Computed values

amorphous oxide of Ga and Zn in the atomic ratio 1:2, Ga atom (bonded to 4 O; 3.51 Å from the defect) at interstitial H (charge -1; as a hydroxyl; nearest metals Zn at 2.4 Å, Zn at 2.4 Å, Zn at 2.4 Å, Zn at 2.7 Å and Ga at 2.9 Å); HSE06 on r²SCAN geometries (remark: such values missed their lab check; a learned potential made the glass; it may ionize in a larger cell; metals trap two of the electrons, and in HSE06 such forms are almost never as stable as charge +1; includes a lasting rearrangement of the glass); ⁷¹Ga QCC (C_Q) 16.3 MHz
gaseous CF3CHFCHF2, name: 1,1,1,2,3,3-hexafluoropropane; binary-encounter-Bethe (BEB) theory on G0W0 levels//ωB97X-D3(BJ) (remark: this method missed its lab check); maximum total electron ionization cross section σ_max 12.1 Å²
wurtzite OZn (P6_3mc), Zn-site Au, overall spin moment 1 μB when the defect charge is +2, 0 μB when it is +1; DFT-r2SCAN (remark: one charge would lose its carrier to a band; depends on the cell's size; this method missed its lab check); trap level E_t − E_v (+2/+1) -0.41 eV; trap depth E_c − E_t (+2/+1) 1.66 eV
boron diffusion toward the stepped Ir(211) surface from below, B areal density 1.4 nm⁻², from the energetically preferred site 2.15–4.3 Å below the surface to that in the top 2.15 Å; rev-vdW-DF2 + harmonic transition-state theory (remark: not checked against measurements); rate constant at 200 °C expressed as log₁₀(k/s⁻¹) -4.8; rate constant at 300 °C expressed as log₁₀(k/s⁻¹) -1.7; rate constant at 400 °C expressed as log₁₀(k/s⁻¹) 0.6
the reaction Ti(CH3)2Cp2(g) + (CH3)2NNH2(g) → TiN(s) + 2 CpH(g) + CH3NCH2(g) + CH3(g) + CH4(g); optB88-vdW//rev-vdW-DF2 (remark: this method missed its lab check, putting depositions too far uphill); reaction energy (electronic) -0.34 eV; Δ_rG at 200 °C, p_i = 1 bar for every gas -2.89 eV; Δ_rG at 300 °C, p_i = 1 bar for every gas -3.35 eV; Δ_rG at 400 °C, p_i = 1 bar for every gas -3.80 eV
crystalline germanium (Fd-3m) with 3.4×10²⁰ cm⁻³ of magnesium impurities occupying 0.781% of the lattice sites, neutral dopants in a periodic supercell, undoped r2SCAN lattice parameters, without SOC, CBM taken at L; LAK on r²SCAN geometries (remark: the same calculation in HSE06 missed its lab check); computed doped-minus-undoped band gap difference using the host-like band edges -0.117 eV
single Fe adatom on the clean (0001) surface of α-quartz SiO2, reconstructed into siloxane bridges; transition-state theory on PBEsol (remark: the same calculation in r2SCAN+rVV10 missed its lab check on barriers; the prefactor is assumed, and may be tenfold off; only a scale, as the barrier is under 3 kT); per-path rate constant for hopping in the direction with the second-lowest barrier at 250 °C 8.1e+11 s⁻¹; per-path rate constant for hopping in the direction with the second-lowest barrier at 400 °C 1.9e+12 s⁻¹
β-Si3N4 (P63/m), H on N's site, 2c (on the threefold axis) N site, charge -2, H relaxed off the site, like an interstitial beside a vacancy, no free-carrier scattering, 1e20 defects/cm³, 300 K, relaxation-time approximation; r²SCAN + T-matrix and Boltzmann transport (remark: this method missed its lab check on dopants that give free carriers; the defect's scattering is probably a little low; this method makes the pure crystal's conductivity far too high); 50% accumulation frequency of the lattice thermal conductivity 3.2 THz; MFP at the 50% point of the phonon thermal conductivity accumulation function 340 nm
transition state 2 for oxidative attack of aqueous H2O2 on the Si-Ge bond of the SiGe model cluster SiF3-Ge(GeH3)3, 3 further explicit waters, etchant at 1 mol/L, multistep oxidation; at this point: Ge-O forms, Si-Ge breaks, O-O breaks and H transfer; B3LYP-D4/C-PCM; interatomic distance r(Si-Ge) for the bond to the departing group 2.501 Å; modulus of the imaginary frequency ω_i 461 cm^-1
LaAlO3 (amorphous), reaction La-O + CH3OH → La-OCH3 + H-O of one molecule with one La-O bond, at one 2.37 Å La–O bond chosen for a low-energy product, with the attacked La bonded to 6 O and the leaving O bonded to 4 La at 96°, 115° and 138° to the bond; r²SCAN+rVV10 (remark: this method missed its lab check on reaction energies; a learned potential made the glass; other bonds change too; the search is unsure in glasses with a metal; the molecule splits at another bond first; the attacked bond doesn't fully break); ΔE_rxn (vs. free molecule + empty glass, negative = favourable) -1.37 eV
SiHCl3 on Si-terminated Mo3Si(110) with a preadsorbed CO density of 3.0 × 10¹⁴ cm⁻², surface cell area 1.35 nm²; rev-vdW-DF2; d(H_ads–Mo_surf), shortest 2.04 Å; largest Cl-Si bond length inside the adsorbate 2.04 Å; Si-H bond length of the adsorbed species 1.50 Å
GaInO4Zn (P2/m), Al–vacancy complex (Al_Ga–V_Ga), cation-ordered cell, M = 1 μB at charge 0, M = 0 μB at charge -1; DFT-r2SCAN (remark: the spin is unsure; one charge is never the lowest (negative U); the carrier changes its orbital on the way; such barriers missed their lab check, and real ones can be far lower); height of the crossing point above the initial-state minimum in the configuration coordinate diagram, electron capture at q = 0 0.02 eV; activation barrier for capture of an electron at charge 0, Marcus model 0.00 eV; Marcus barrier height for hole trapping at the defect with charge -1 0.01 eV
wurtzite AlN (P6_3mc), Al-site Mn, charge -1, spin 5/2, about C3v symmetry, nucleus: Al with 4 N at 1.85 to 1.90 Å, 3.09 Å from the atom with the most spin, mean of 3 alike; r²SCAN on HSE06 geometries; ²⁷Al nuclear quadrupole coupling constant (NQCC) -2.53 MHz; site spin magnetisation (Voronoi-cell integration) 0.007 electrons
amorphous In-Ga oxide (In:Ga = 3:1), O atom (bonded to 4 In; to 3 In without the defect; 2.54 Å from the defect) at interstitial H (charge -1; as H on metal; nearest metals In at 1.8 Å, In at 2.0 Å, Ga at 2.9 Å, In at 3.1 Å and In at 3.3 Å); HSE06 on r²SCAN geometries (remark: such values missed their lab check; a learned potential made the glass; usually not the lowest form at this charge; the sign means little, as η is near 1); nuclear quadrupole coupling constant C_Q of ¹⁷O -1.09 MHz
wurtzite-structure AlN containing 8.33 at.% zinc and 8.33 at.% zirconium relative to total cations, film orientation (0001), biaxial strain +1%, one Al40Zn4Zr4N48 SQS, switching path: uniform, via layered hexagonal; r²SCAN+rVV10; transition-state cell volume normalized per cation site 19.84 Å^3; c/a at the transition state 1.403; computed energy gap (at the transition state) 2.18 eV
amorphous oxide of In and Zn in the atomic ratio 1:3, Zn atom (bonded to 4 O; 3.73 Å from the defect) at an O vacancy holding one H (charge -1; as H on metal; the missing O was bonded to 1 In and 3 Zn; nearest metals Zn at 1.9 Å, Zn at 2.1 Å, Zn at 2.1 Å, In at 2.2 Å and Zn at 3.1 Å); HSE06 on r²SCAN geometries (remark: such values missed their lab check; a learned potential made the glass; it may ionize in a larger cell; metals trap two of the electrons, and in HSE06 such forms are almost never as stable as charge +1); zinc-67 quadrupolar coupling C_Q 19.2 MHz